Formula, Space group, Functional, Result
hexagonal WVS₂Se₂, P6̄m2, PBE+D3(BJ), volumetric mass density 6.985 g cm⁻³; average nearest-neighbor distance 2.444 Å; a 3.219 Å; lattice constant c 12.10 Å; average of the 6 shortest interatomic distances from the W site 2.524 Å
rhombohedral barium cadmium tin oxide (BaCdSn₂O₆), R3, PBE, volumetric mass density 6.428 g cm⁻³; average nearest-neighbor distance 2.169 Å; a 5.683 Å; lattice constant c 16.16 Å; average of the 6 shortest interatomic distances from the Ba site 2.721 Å
orthorhombic niobium zirconium nitride (Nb₄ZrN₅), Immm, PBE, volumetric mass density 8.046 g cm⁻³; a 3.132 Å; lattice parameter b 4.407 Å; average of the 6 shortest interatomic distances from the Nb site 2.230 Å
monoclinic lanthanum orthotantalate, P2/c, r2SCAN, volumetric mass density 7.691 g cm⁻³; average nearest-neighbor distance 2.007 Å; a 5.321 Å; lattice parameter b 5.718 Å; lattice constant c 5.485 Å; lattice angle β of the conventional cell 96.63 degrees